{"formula": "alpha-Ga2O3", "sg": "R-3c", "case": "interstitial Mo", "xc": "r2SCAN with HSE06 band edges", "remark": "a lower state may be missing; an unsure finite-size correction; the guest may have taken a host atom's site; such peaks were too low in GaN", "emission peak if radiative (electron capture at charge +5) [eV]": 1.70}
{"formula": "SiCl adlayer on the Si-terminated PtSi(011) surface (axes b < a < c)", "case": "supercell area of 1.58 nm²", "xc": "RPBE//rev-vdW-DF2", "remark": "not checked against measurements", "mean formation energy per adsorbate (0.6 per nm², against SiH4(g), HCl(g) and H2(g)) [eV]": -0.71, "mean formation energy per adsorbate (2.5 per nm², against SiH4(g), HCl(g) and H2(g)) [eV]": -0.85, "mean formation energy per adsorbate (3.8 per nm², against SiH4(g), HCl(g) and H2(g)) [eV]": -0.77, "mean formation energy per adsorbate (6.3 per nm², against SiH4(g), HCl(g) and H2(g)) [eV]": -0.70, "mean formation energy per adsorbate (8.2 per nm², against SiH4(g), HCl(g) and H2(g)) [eV]": -0.56, "mean formation energy per adsorbate (8.9 per nm², against SiH4(g), HCl(g) and H2(g)) [eV]": -0.49}
{"formula": "N penetration into NiAl(110) (Al/Ni termination)", "case": "1.4 N/nm², most stable site at depth ≤ 2.15 Å → most stable site at 2.15–4.3 Å depth", "xc": "RPBE on rescaled rev-vdW-DF2 geometries", "remark": "not checked against measurements", "overall barrier (without zero-point energy) [eV]": 0.92}
{"formula": "the gas-phase dissociative ionization e⁻ + Et2O → OEt + C2H5⁺ + 2 e⁻", "case": "parent molecule: diethyl ether", "xc": "PBE0-D3(BJ)//ωB97X-D3(BJ)", "remark": "a structure keeps a stray imaginary mode", "thermochemical threshold energy at 0 K [eV]": 11.53}
{"formula": "isolated slab with 8 metal-atom layers built from bulk ferroelectric Pca21 Hf0.5Zr0.5O2 in the (011) orientation", "case": "polar axis c, Hf and Zr in alternate planes, with 1 × (O replaced by N on the positive face and H⁺ added on the negative face) per 37 Å² cell", "xc": "r2SCAN+rVV10", "remark": "not checked against measurements", "effective coordination number in cation layer 7 (counted from the polarization's positive face)": 6.8, "effective coordination number in cation layer 8 (counted from the polarization's positive face)": 5.3}
{"formula": "anatase TiO2", "case": "vanadium at the titanium position", "xc": "hybrid DFT (HSE06)", "remark": "less sure for a partly filled d or f shell; the host's gap is unsure; this method missed its lab check", "transition level above valence band (+1/0) [eV]": 2.09, "transition level below conduction band (+1/0) [eV]": 1.59, "transition level above valence band (0/-1) [eV]": 2.88, "transition level below conduction band (0/-1) [eV]": 0.80}
{"formula": "ZrH⁺ formation from gas-phase ZrH2 (e⁻ + ZrH2 → ZrH⁺ + H + 2e⁻)", "xc": "ωB97M-V//ωB97X-D3(BJ)", "remark": "not checked against measurements", "thermochemical threshold energy at 0 K [eV]": 9.47}
{"formula": "a-In-Ga-O (cation ratio In:Ga = 2:1)", "case": "O atom (neighbours Ga at 1.87 Å (which has 4 O), In at 2.10 Å (3 O), In at 2.22 Å (6 O), In at 2.56 Å (6 O); 4.02 Å from the defect) at an O vacancy holding one H (charge 0; as H on metal; the missing O was bonded to 2 In and 2 Ga; nearest metals Ga at 1.9 Å, Ga at 2.1 Å, In at 2.2 Å, In at 2.6 Å and Ga at 3.4 Å)", "xc": "LAK on r2SCAN geometries", "remark": "not checked against measurements; a learned potential made the glass; it may ionize in a larger cell; this form is never the stable one in HSE06", "isotropic ¹⁷O hyperfine coupling [MHz]": -44.9, "principal ¹⁷O hyperfine value (smallest in size) [MHz]": -36.1, "principal ¹⁷O hyperfine value (middle in size) [MHz]": -36.4, "principal ¹⁷O hyperfine value (largest in size) [MHz]": -62.2}
{"formula": "wurtzite CdS", "sg": "P63mc", "case": "Li on Cd's site", "xc": "DD-RSH-CAM", "remark": "this method missed its lab check", "transition level above valence band (+1/-1) [eV]": 0.73, "transition level below conduction band (+1/-1) [eV]": 2.08}
{"formula": "Zn at the [1-210](10-12) STGB in hcp Ru (tilt axis [1-210], boundary plane (10-12))", "case": "A = 0.69 nm² per solute", "xc": "DFT (r2SCAN)", "remark": "only its sign was checked against measurements", "Rice-Wang change in the work of separation per solute atom (negative if embrittling) (solute left where the cleavage finds it) [eV]": -0.54, "change in the work of separation per area (solute left where the cleavage finds it) [J/m²]": -0.13}
{"formula": "amorphous phase of In-Ga-Zn-O with 1:1:4 cation stoichiometry", "case": "10 non-hydroxyl O atoms (those within 4 Å of the defect) at interstitial H (charge -1; as a hydroxyl; nearest metals Zn at 2.2 Å, Zn at 2.3 Å, In at 2.5 Å, Zn at 2.7 Å and Zn at 2.9 Å)", "xc": "DFT (r2SCAN)", "remark": "not checked against measurements; a learned potential made the glass; metals trap two of the electrons, and in HSE06 such forms are almost never as stable as charge +1; includes a lasting rearrangement of the glass; without the cell's charged background, about 0.2 eV higher per unit of positive charge", "mean initial-state O 1s binding-energy shift (relative to the same atoms without the defect) [eV]": -0.03}
{"formula": "Ti-alloyed polar Pca2₁ ZrO2 with Ti on 6.25% of cation sites", "case": "(001) film, in-plane biaxial strain +3%, a single quasi-random Zr30Ti2O64 configuration, best (lowest) unconstrained path found for reversing P in 32 f.u.", "xc": "HSE06 on r2SCAN+rVV10 geometries", "calculated band gap (at the transition state) [eV]": 4.8}
{"formula": "gaseous RuMeCl2⁺", "case": "triplet, cation of: dichloro(methyl)ruthenium", "xc": "B2GP-PLYP-D3(BJ)//ωB97X-D3(BJ)", "remark": "a ground state's spin is unsure", "electronic energy of the quintet relative to the triplet [eV]": 0.07}
{"formula": "polar o-phase of HfO2 (space group Pca2_1) doped with Ta at 12.5% of cation sites and charge-balanced by vacancies on 3.12% of cation sites", "case": "cell relaxed to zero stress, single Hf27Ta4O64 SQS, lowest-energy polarization inversion path found with no imposed uniformity, 32 f.u.", "xc": "DFT (PBEsol)", "remark": "not checked against measurements", "switching barrier [meV per formula unit]": 49.3}
{"formula": "tetragonal PbTiO3", "case": "hydrogen at the oxygen position, Wyckoff 1b site, 1-fold coordinated by Ti, mean neighbour distance 1.76 Å", "xc": "DFT (r2SCAN)", "distance from the H atom to its nearest neighbour, Ti (charge +1) [Å]": 1.79, "displacement of the H atom from the lattice site (charge +1) [Å]": 0.28, "distance from the H atom to its nearest neighbour, Ti (charge 0) [Å]": 1.88, "displacement of the H atom from the lattice site (charge 0) [Å]": 0.12}
{"formula": "the gas-phase dissociation SnMe3(SiCl3) → SnMe3 + SiCl3", "xc": "B2GP-PLYP-D3(BJ)//ωB97X-D3(BJ)", "remark": "not checked against measurements", "bond dissociation energy at 0 K [eV]": 3.08}
{"formula": "gaseous TaI2⁻", "case": "triplet, anion of: tantalum diiodide", "xc": "ωB97M-V//ωB97X-D3(BJ)", "remark": "the singlet is spin-contaminated, so the true gap is probably about twice this; a ground state's spin is unsure", "electronic energy of the singlet relative to the triplet [eV]": 0.32}
{"formula": "polar Pca2₁ phase of Hf0.5Zr0.5O2 with 6.25 cat.% La and 6.25 cat.% Ta", "case": "film orientation (001), biaxial strain -2%, alloy model: one Hf14Zr14La2Ta2O64 SQS, domain state: single, tensor axes: 1 = long axis, 3 = P direction from the fluorite reference", "xc": "DFT (PBEsol)", "remark": "not checked against measurements", "elastic constant C44 [GPa]": 83, "elastic constant C55 [GPa]": 89, "elastic constant C66 [GPa]": 134}
{"formula": "a-In-Ga-O (cation ratio In:Ga = 1:5)", "case": "O atom (bonded to 1 In and 2 Ga; 2.64 Å from the defect) at interstitial H (charge -1; as H on metal; nearest metals Ga at 1.7 Å, In at 2.3 Å, Ga at 2.5 Å, In at 2.8 Å and In at 3.1 Å)", "xc": "LAK on r2SCAN geometries", "remark": "such values missed their lab check; a learned potential made the glass; usually not the lowest form at this charge", "quadrupole coupling C_Q of ¹⁷O [MHz]": 3.75}
{"formula": "bare Mo(110) against amorphous Si3N4 having 4.3 NH2 and 4.3 NH sites per nm²", "case": "initial uptake of MoO2Cl2 after the inhibitor benzenethiol (100 Pa; a full layer wherever it stays), partial pressure of the precursor: 10 Pa", "xc": "transition-state theory on r2SCAN+rVV10 (no better than guessing on published processes)", "remark": "this method missed its lab check on sticking probabilities; first steps on ideal surfaces, not a film's selectivity; one patch of a glass that a learned potential made; the slab has a lower form; this approach missed its lab check on selectivity; uptake on Mo(110) may be too high", "log10 of the uptake rate on Mo(110) over that on Si3N4 (550 °C)": 9.2}
{"formula": "Al(N(CH3)2)2I on the Al termination of Al3Ta(110)", "xc": "rev-vdW-DF2", "shortest bond from adsorbate Al to surface Ta [Å]": 2.80, "shortest bond from adsorbate Al to surface Al [Å]": 2.84, "shortest bond from adsorbate N to surface Al [Å]": 2.03, "Al-N bond length within the adsorbate [Å]": 2.02, "C-N bond length within the adsorbate [Å]": 1.48, "Al-I bond length within the adsorbate [Å]": 2.65}
{"formula": "La-doped tetragonal (P42/nmc) Hf0.5Zr0.5O2 with La on 6.25% of cation sites and compensating vacancies on 1.56% of O sites", "case": "coherent with the (111) plane of the polar phase at -3% biaxial strain, in its own most stable orientation, one SQS supercell (Hf15Zr15La2O63)", "xc": "HSE06 on r2SCAN+rVV10 geometries", "remark": "not checked against measurements; the tetragonal cell is distorted, and is tetragonal only on average", "calculated band gap (counting any defect levels) [eV]": 5.5}
{"formula": "amorphous In2O3", "case": "In atom (bonded to 5 O; 3.61 Å from the defect) at an O vacancy (charge 0; the missing O was bonded to 3 In; nearest metals In at 1.5 Å, In at 2.0 Å, In at 2.3 Å, In at 3.4 Å and In at 3.6 Å)", "xc": "DFT (r2SCAN)", "remark": "not checked against measurements; a learned potential made the glass; it may ionize in a larger cell; with the core hole its sign may differ", "initial-state In 1s binding-energy shift (relative to its element's mean in the defect-free film) [eV]": 0.07, "initial-state In 1s binding-energy shift (relative to the same atom without the defect) [eV]": 0.00}
{"formula": "AlI4 adsorbed on Al-terminated γ-TiAl(110)", "xc": "rev-vdW-DF2", "net Bader charge on the adsorbate [e]": -1.94, "work function change on adsorption (one adsorbate per 1.37 nm²) [eV]": 0.04, "highest harmonic wavenumber of the adsorbate [cm-1]": 297}